Calculated properties

1. PrPt2Si2 (space group P4/nmm, #129): DFT-PBE enthalpy of formation -1.09 eV/atom
2. Mn5FeSi2 (space group P-4m2, #115): DFT-r2SCAN enthalpy of formation -0.25 eV/atom
3. WRh3 (space group P63/mmc, #194): DFT-r2SCAN enthalpy of formation -0.28 eV/atom
4. CuNCl (space group P-3m1): r²SCAN+D3 enthalpy of formation -0.40 eV/atom
5. MnAu2Zn (space group Fm-3m, #225): DFT-r2SCAN enthalpy of formation -0.28 eV/atom
6. YZrO2N (space group Pnma, #62): DFT-r2SCAN enthalpy of formation -3.03 eV/atom
7. ScTi2Nb (space group Fm-3m, #225): DFT-PBE enthalpy of formation 0.14 eV/atom
8. RbPb2Br5 (space group I4/mcm, #140): r²SCAN+rVV10 enthalpy of formation -1.32 eV/atom
9. ScTe (space group P63/mmc, #194), treated as non-magnetic: DFT-r2SCAN enthalpy of formation -1.28 eV/atom
10. Tl2O (space group P63mc, #186): r²SCAN+rVV10 enthalpy of formation -0.68 eV/atom; vs expt.: Tl2O (R-3m): formation enthalpy -179 kJ/mol (298 K)
11. V4O2NH (space group Pm, #6): DFT-r2SCAN enthalpy of formation -1.35 eV/atom
12. Tl2Ca8O9 (space group R-3m, #166): DFT-r2SCAN enthalpy of formation -2.82 eV/atom
13. BPN2F2 (space group Pc, #7): optB86b-vdW enthalpy of formation -1.62 eV/atom
14. CuPt-ordered Ga2AsP: r²SCAN+rVV10 enthalpy of formation -0.47 eV/atom
15. Fe2GaGeN4 (space group I-4, #82): DFT-r2SCAN enthalpy of formation -0.22 eV/atom
16. elpasolite K2NaTiF6: DFT-PBE enthalpy of formation -3.06 eV/atom
17. TiSiP (space group P4/nmm, #129): DFT-r2SCAN enthalpy of formation -0.70 eV/atom
18. CsNaBe2F6 (space group P21, #4): DFT-r2SCAN enthalpy of formation -3.32 eV/atom
19. KCrF3 (space group C2/m): r²SCAN+U enthalpy of formation -2.87 eV/atom
20. Y2MnCo3 (space group P6/mmm, #191): DFT-r2SCAN enthalpy of formation -0.01 eV/atom
21. Cs3Mn2F9 (space group C2, #5): r²SCAN+U+rVV10 enthalpy of formation -2.97 eV/atom
22. LiBCO4 (space group I-4, #82): DFT-r2SCAN enthalpy of formation -1.93 eV/atom
23. Na4Fe7O12 (space group C2, #5): r²SCAN+U enthalpy of formation -1.71 eV/atom
24. Cu2Hf3F15 (space group P2/m, #10): DFT-r2SCAN enthalpy of formation -3.31 eV/atom
25. Ti3O (space group P63/mcm, #193): DFT-PBEsol enthalpy of formation -1.37 eV/atom
26. FeF3 (space group P4/mbm, #127): r²SCAN+U enthalpy of formation -2.63 eV/atom; vs expt.: FeF3 (trigonal, R-3c): formation enthalpy -1042 kJ/mol, or -2.7 eV/atom
27. Mg3ScN3 (space group P63/mmc, #194): DFT-r2SCAN enthalpy of formation -1.19 eV/atom
28. Pb2Th5O12 (space group C2/m), no spin: r²SCAN+rVV10 enthalpy of formation -3.53 eV/atom
29. ZnAlPS (space group R3, #146): DFT-r2SCAN enthalpy of formation -0.72 eV/atom
30. Ag2TiBr6 (space group C2/m, #12): rev-vdW-DF2 enthalpy of formation -0.77 eV/atom
31. LiMgIrO4 (space group Imma): DFT-r2SCAN enthalpy of formation -1.75 eV/atom
32. B8O11Cl2 (space group Cmc21, #36): r²SCAN+rVV10 enthalpy of formation -2.38 eV/atom